Calculated properties

With PBEsol, we obtain for CrNb5 [Cmmm] a V/N of 16.5 Å3/atom. Calculations on ZrCuGa2 [P4/mmm] (at 1.5 GPa) with SG4 yield a V/N of 15.5 Å3/atom. Calculations on CsN3 [R-3m] with HSE06 yield a V/N of 28.2 Å3/atom. With r2SCAN+D3(BJ), we obtain for half-Heusler CaLiP a V/N of 22.4 Å3/atom.